Calculated properties

cubic indium(III) antimonide (space group F-43m), antiphase boundary on (110), laterally shifted from the ideal geometry, 3% out-of-plane compression, constant-stress work term included, 30 Å between periodic faults
functional: TASK on r2SCAN geometries
remark: not checked against measurements
calculated narrowing of the energy gap Eg: 0.219 eV
valence-band offset relative to the perfect crystal (positive when the edge is higher): 0.215 eV
ΔEc relative to the perfect crystal (positive = higher in energy): -0.004 eV

cubic cadmium(II) sulfide (space group F-43m), extrinsic stacking fault on (111), image separation of 54 Å
functional: HSE06 on r2SCAN geometries
remark: a shift away from the gap comes only from the repetition
calculated narrowing of the energy gap Eg: -0.001 eV
valence-band offset relative to the perfect crystal (positive when the edge is higher): 0.007 eV
ΔEc relative to the perfect crystal (positive = higher in energy): 0.008 eV

cubic zinc(II) sulfide (space group F-43m), twin lamella three spacings thick on (111), both interfaces combined, period 56 Å
functional: TASK on r2SCAN geometries
remark: not checked against measurements; a shift away from the gap comes only from the repetition
calculated narrowing of the energy gap Eg: -0.007 eV
valence-band offset relative to the perfect crystal (positive when the edge is higher): 0.004 eV
ΔEc relative to the perfect crystal (positive = higher in energy): 0.011 eV

hexagonal indium(III) arsenide (space group P63mc), I1 stacking fault on (0001), image separation of 53 Å
functional: r2SCAN meta-GGA
remark: not checked against measurements; a shift away from the gap comes only from the repetition
calculated narrowing of the energy gap Eg: 0.003 eV
valence-band offset relative to the perfect crystal (positive when the edge is higher): -0.003 eV
ΔEc relative to the perfect crystal (positive = higher in energy): -0.006 eV